We ran DD-r2SCAN on a substitutional tantalum impurity at the silicon site (Ta_Si) in beta-silicon nitride (spin-polarized, total moment 0 μB at charge state +1 and 1 μB at charge state 0) (remark: such values missed their lab check) and found that its vertical photoluminescence energy for electron capture at charge +1 is 2.63 eV, its vertical defect-to-conduction-band transition energy, initial charge 0 is 4.18 eV, its vertical emission energy for radiative hole capture at charge state 0 is 2.77 eV and its vertical optical transition energy for hole ionization at q = +1 is 4.32 eV.
We ran HSE06 on an O vacancy occupied by two H in amorphous Ga-Zn oxide with Ga:Zn = 1:2 (site average, EF at the conduction-band edge, referenced to ½O2 and ½H2) (remark: a learned potential made the glass; not checked against measurements) and found that its energy required to form the defect in charge state +2 is 3.73 eV and its energy required to form the defect in charge state 0 is 3.63 eV.
When an m-HfO2 (-101) slab in vacuum (P21/c, 8 cation layers) (double-sided H2O adsorption, 1 per side per 35 Å² cell) is calculated with LDA on r2SCAN+rVV10 geometries (remark: the same calculation in r2SCAN+rVV10 missed its lab check), the specific surface energy (mean of both faces, relative to the crystal and free H2O at 0 K) is 0.8 J m-2 and the integral adsorption energy per H2O, starting from the uncovered film (negative for exothermic uptake) is -2.005 eV.
We ran B2GP-PLYP-D3(BJ)//ωB97X-D3(BJ) on the gas-phase dissociative ionization e⁻ + Ta(NtBu)(NEt2) → Ta(NEt2)⁺ (rearranged) + NtBu + 2 e⁻ (remark: not checked against measurements; a ground state's spin is unsure) and found that its thermodynamic energy threshold E_thr at 0 K is 12.61 eV.
When borosilicate glass with four B for every 15 Si, containing one interstitial Li atom (q = 0, mean over supercells) is calculated with DD-PBE0 on r2SCAN geometries (remark: not checked against measurements; the glass is a bond-switching model; charge or spin leaves the guest in some cells; a lower path may be missing; an electronic state is unsure), the barrier for 10 Å migration out of its deepest site is 1.43 eV.
We ran optB88-vdW//rev-vdW-DF2 on the reaction between surface-bound Ta(CH3)2(NH2)Cl2 and one hydrogen adatom to give Ta(CH3)(NH2)Cl2 and CH4, both adsorbed, on the N-terminated (10-11) face of epsilon-phase TaN (remark: this method puts whole depositions too far uphill) and found that its reaction energy at infinite separation of the adsorbed species is -0.13 eV.
When an In atom (bonded to 6 O; 3.25 Å from the defect) at interstitial H (charge +1; as a hydroxyl; nearest metals In at 2.6 Å, In at 2.6 Å, In at 2.9 Å, In at 3.0 Å and In at 3.2 Å) in a-In2O3 is calculated with LAK on r2SCAN geometries (remark: such values missed their lab check, which had only other elements; a learned potential made the glass), the ¹¹⁵In quadrupole coupling C_Q (eQV_zz/h) is 255 MHz.
When an interstitial hydrogen atom neighboring an interstitial fluorine atom (H_i–F_i) in monoclinic IGZO (InGaZnO4) in P2/m (Ga and Zn ordered in rows, charge +1, spin 1/2, about C1 symmetry, nucleus: In with 6 O at 2.15 to 2.26 Å, 3.16 Å from the atom with the most spin) is calculated with r2SCAN on HSE06 geometries (remark: a lower, rearranged state exists), the quadrupolar coupling constant CQ of ¹¹⁵In is 197 MHz and the local spin population from Voronoi analysis is -0.002 electrons.
When silicon–fluorine bond hydrolysis in Si(OH)3-F by liquid water (associative mechanism, in pure water, 3 extra water molecules treated explicitly) is calculated with ωB97M-V/SMD//B3LYP-D4 (remark: this method missed its lab check; the change with temperature is unreliable), the Δ‡G at 80 °C (greatest increase from the reactants or any preceding local minimum) is 86.2 kJ/mol, the log10 of the Eyring rate constant per bond (s⁻¹) in pure water at 80 °C is 0.1, the Δ‡G at 160 °C (greatest increase from the reactants or any preceding local minimum) is 101.0 kJ/mol and the log10 of the Eyring rate constant per bond (s⁻¹) in pure water at 160 °C is 0.8.
We ran r2SCAN on Zn guest atoms at the symmetric (11-22)[1-100] tilt boundary of hcp Ru (1.06 at/nm² of solute) (remark: this method missed its lab check) and found that its E_seg at the most stable site (reference: most stable site in bulk Ru, negative = bound) is -0.36 eV.
When a surface Si atom (bonded to 2 Co and Si, and to C of the adsorbate; 0.1 Å above the adsorbate-free surface's top heavy atom) beside reacted CF (split into C (on Si) and F (on Si)) on clean CoSi2(111) surface with Si–Co–Si trilayer termination (surface coverage 0.91 nm⁻²) is calculated with r2SCAN ΔSCF on r2SCAN+rVV10 geometries (remark: its lab check passed, but had no case like this; other products may be lower), the Si 2p3/2 BE (vs. EF, one-point calibration to experiment) is 99.13 eV, the binding energy offset of the silicon 2p3/2 photoemission peak from the substrate's own peak is -0.26 eV, the initial-state part of BE(Si 2p3/2) − BE(substrate Si 2p3/2) is -0.04 eV and the relaxation contribution to the Si 2p3/2 chemical shift with respect to the substrate peak is -0.22 eV.
When loss of one I atom from adsorbed SiI3N(CH3)2 to the surface, forming SiI2N(CH3)2* and I*, on Si-terminated TiSi2 (C54) (111) is calculated with optB88-vdW//rev-vdW-DF2 (remark: not checked against measurements), the reaction energy at infinite separation of the adsorbed species is -1.22 eV.
We ran HSE06 on r2SCAN geometries on an O atom (bonded to 2 In and 1 Ga; 2.98 Å from the defect) at interstitial H (charge -1; as a hydroxyl; nearest metals Ga at 2.4 Å, In at 2.8 Å, In at 2.9 Å, In at 3.1 Å and Ga at 3.1 Å) in amorphous mixed oxide of indium, gallium and zinc in the atomic proportions 3:2:1 (remark: such values missed their lab check; a learned potential made the glass; metals trap two of the electrons, and in HSE06 such forms are almost never as stable as charge +1; includes a lasting rearrangement of the glass) and found that its nuclear quadrupole coupling constant C_Q of ¹⁷O is 6.19 MHz.
We ran r2SCAN molecular dynamics on a lattice O atom given an initial recoil energy in alumina (Al2O3) (corundum phase, 190 atoms, 0 K, recoil atom 4-fold coordinated by Al, initial velocity ≈3° from antiparallel to the vector to one coordinating atom, 45° from the vector to another and 60° from the c direction, along a line passing 1.0 Å from the O atom 4.5 Å in front) and found that its highest kinetic energy reached by any atom except the primary knock-on atom after a recoil of 11.9 eV is 1.4 eV, its highest kinetic energy reached by any atom except the primary knock-on atom after a recoil of 17.2 eV is 2.2 eV, its highest kinetic energy reached by any atom except the primary knock-on atom after a recoil of 20.6 eV is 2.7 eV, its highest kinetic energy reached by any atom except the primary knock-on atom after a recoil of 24.8 eV is 3.1 eV, its highest kinetic energy reached by any atom except the primary knock-on atom after a recoil of 29.7 eV is 2.9 eV and its highest kinetic energy reached by any atom except the primary knock-on atom after a recoil of 32.6 eV is 2.7 eV.
We ran r2SCAN with a full core hole on an O atom (of a hydroxyl; neighbours In at 2.27 Å (which has 6 O), In at 2.28 Å (6 O), In at 2.62 Å (6 O); H at 0.972 Å; 0.97 Å from the defect) at interstitial H (charge +1; as a hydroxyl; nearest metals In at 2.6 Å, In at 2.6 Å, In at 3.0 Å, Ga at 3.2 Å and In at 3.8 Å) in amorphous mixed oxide of indium, gallium and zinc in the atomic proportions 3:1:1 (1 eV smearing, energy calibration from the experimental ZnO peak position) (remark: such values missed their lab check; a learned potential made the glass) and found that its O K-edge onset energy (σ = 0.25 Mb) is 533.12 eV, its O K-edge XAS centroid (528–548 eV) is 538.78 eV, its position of the 1st of 2 absorption peaks at the O K edge is 535.2 eV and its position of the 2nd of 2 oxygen K-edge absorption peaks is 538.7 eV.
We ran r2SCAN-D4//ωB97X-D3(BJ) on the gas-phase dissociative ionization e⁻ + InMe(SiH3) → In(SiH3) + CH3⁺ + 2 e⁻ (remark: not checked against measurements) and found that its thermodynamic energy threshold E_thr at 0 K is 11.39 eV.
When O_i defect in amorphous In-Ga oxide, cation ratio In:Ga = 2:1 (at a site where it relaxes in charge state 0 to a peroxide ion, with O–In bonds of 2.10 and 2.12 Å on one O and 2.27 and 2.33 Å on the other) is calculated with HISS (remark: a learned potential made the glass; not checked against measurements, and a related check on crystals missed; a single hole may be bound too weakly; one site in one model), the (1-/0) level's depth below the conduction band minimum is 0.66 eV, the (2-/1-) level's depth below the conduction band minimum is 1.75 eV, the (1-/0) level relative to the valence band maximum is 2.81 eV and the (2-/1-) level relative to the valence band maximum is 1.72 eV.
We ran HSE06 on r2SCAN geometries on a Zn atom (bonded to 3 O; 3.80 Å from the defect) at an O vacancy holding one H (charge +1; as H on metal; the missing O was bonded to 1 In, 1 Ga and 1 Zn; nearest metals Ga at 1.8 Å, In at 2.3 Å, Zn at 2.6 Å, Ga at 3.3 Å and Zn at 3.5 Å) in amorphous mixed oxide of indium, gallium and zinc in the atomic proportions 2:1:1 (remark: such values missed their lab check; a learned potential made the glass) and found that its nuclear quadrupole coupling constant C_Q of ⁶⁷Zn is 53.6 MHz.
When tetragonal YRu2Ge2 in I4/mmm (after r2SCAN structural relaxation) is calculated with r2SCAN+SOC + Boltzmann transport with a constant mean free path (remark: the same calculation in r2SCAN missed its lab check), the apparent Hall density at T = 295 K based on the magnitude of the average RH is 3.13 ×10²² cm⁻³ and the Hall mobility per nm of mean free path at 295 K is 1.31 cm²/(V s).
When gaseous Mo(NtBu)F⁺ (triplet, cation of: (tert-butylimido)fluoromolybdenum) is calculated with ωB97X-D3(BJ), the Mo–N interatomic distance is 1.658 Å, the Mo–F interatomic distance is 1.843 Å and the F–Mo–N angle is 111 °.
We ran r2SCAN+rVV10 on the reaction BuSH → SBu* + H* (by S-H scission; BuSH = butanethiol) on amorphous TiO2 with 4.1 OH per nm² (1.46 nm² cell) (remark: one patch of a glass that a learned potential made) and found that its Bader charge of the reacting Ti atom at the transition state is 2.30 e, its Bader charge of the reacting O atom at the transition state is -1.19 e, its Bader charge of the reacting S atom at the transition state is -0.45 e and its Bader charge of the reacting H atom at the transition state is 0.49 e.
We ran HSE06 on r2SCAN+rVV10 geometries on antipolar orthorhombic (Pbca) HfO2 with C on 6.25% of the cation sites (stress-free, one quasi-random Hf30C2O64 cell) (remark: not checked against measurements) and found that its calculated electronic band gap (counting any defect levels) is 5.5 eV.
When gaseous SnMeEt (name: ethyl(methyl)tin) is calculated with binary-encounter-Bethe (BEB) theory on Hartree-Fock orbitals with an ωB97M-V threshold (remark: not checked against measurements), the 50 eV total electron ionisation (EI) cross-section is 13.1 Å², the 70 eV total electron ionisation (EI) cross-section is 13.3 Å², the 100 eV total electron ionisation (EI) cross-section is 12.5 Å², the 200 eV total electron ionisation (EI) cross-section is 9.49 Å², the 500 eV total electron ionisation (EI) cross-section is 5.36 Å² and the 1000 eV total electron ionisation (EI) cross-section is 3.20 Å².
When orthorhombic LuCoC2 in Amm2 (r2SCAN-relaxed structure, a < b < c) is calculated with LAK, the specific Sharvin conductance, (111) plane is 0.389 ×10¹⁵ S/m².
We ran r2SCAN+rVV10//rev-vdW-DF2 on CH2NH adsorbed on δ-Ni2Si(100) (b < a < c setting) with Ni termination (remark: the same calculation in rev-vdW-DF2 missed its lab check) and found that its binding energy to the surface (negative if bound) is -1.80 eV and its ΔE_form with CH4, NH3 and H2 gases as the energy reference is 0.88 eV.
When MoF6 adsorbed on a full inhibitor layer of pyridine (bound by pyridine → C5H4N* + ½ H2; 4.7 per nm²), less one molecule per cell, on clean W(110) surface (1.48 nm² supercell) is calculated with r2SCAN+rVV10 (remark: it binds more strongly between the inhibitors; the adsorbed precursor is ionized, so this holds only at about one per cell), the d(F_mol···H_inh), shortest is 2.19 Å, the height of the precursor Mo atom above the topmost heavy atom of the undisturbed layer is 1.4 Å and the net Bader charge of the adsorbed molecule is -0.95 e.
When the gas-phase dissociative ionization e⁻ + Rh(NH2)3 → Rh(NH2)2 + NH2⁺ + 2 e⁻ is calculated with B2GP-PLYP-D3(BJ)//ωB97X-D3(BJ) (remark: not checked against measurements), the thermodynamic energy threshold E_thr at 0 K is 14.13 eV.
When the reaction Si-O + NH3 → Si-NH2 + H-O of one molecule with one Si-O bond in amorphous SiOCN with 11% H (modelled as Si40O40N18C10H14) (at one 1.68 Å bond picked for a low transition state, with the attacked Si bonded to 2 O, 1 N and 1 C, and the leaving O to 2 Si at an angle of 153° to the bond) is calculated with PBE0-D3(BJ) on r2SCAN+rVV10 geometries (remark: the glass is a bond-switching model), the calculated zone-center band gap of the bare supercell before adding the molecule is 6.46 eV, the calculated cell bandgap at the Γ point with the molecule adjacent, prior to reaction is 6.44 eV and the calculated Eg(Γ) of the product cell is 6.47 eV.
We ran HSE06 on r2SCAN geometries on the undissociated screw dislocation in cubic boron phosphide (BP) in F-43m (Burgers vector 1/2⟨110⟩, line along ⟨110⟩, core structure: shuffle set, in the middle of a six-membered ring, dipole array with cores 16 Å apart) (remark: not checked against measurements) and found that its line energy of the dislocation, sum of core energy and elastic strain energy is 2.013 eV/Å.
We ran B2GP-PLYP-D3(BJ)//ωB97X-D3(BJ) on the electron-impact fragmentation of ReO2 gas into the cation ReO⁺ and the atomic anion O⁻ (remark: not checked against measurements; a ground state's spin is unsure) and found that its thermodynamic energy threshold E_thr at 0 K is 14.29 eV.
When LiSrGe2 in Pnma (r2SCAN structure, axes b < a < c) is calculated with r2SCAN+SOC + Boltzmann transport with a constant mean free path (remark: the same calculation in r2SCAN missed its lab check; so anisotropic that a polycrystal's value can lie far from the mean), the apparent Hall density at T = 295 K based on the magnitude of the average RH is 1.31 ×10²² cm⁻³ and the Hall mobility per nm of mean free path at 295 K is 1.49 cm²/(V s).
We ran r2SCAN+rVV10 on the reaction Sr-O + H2O → Sr-OH + H-O of one molecule with one Sr-O bond in amorphous SrTiO3 (at one 2.41 Å bond picked for a low product, with the attacked Sr bonded to 7 O, and the leaving O to 1 Ti and 3 Sr at angles of 98°, 112° and 116° to the bond) (remark: a learned potential made the glass; other bonds change too) and found that its ZPE correction to the energy of the unreacted molecule next to the bond (relative to the free gas and bare glass) is 0.07 eV.